DFT results

| crystal | space group | system | method | net magnetic moment [μB per atom] |
|---|---|---|---|---|
| MgLa2CrO6 | R-3 | +1.6% (0001) biaxial strain, out-of-plane dimension fixed | DFT (r2SCAN) | 0.2 |
| CrGaSe3 | P21/m | spins alternating (010) planes | r²SCAN+rVV10 | 0.0 |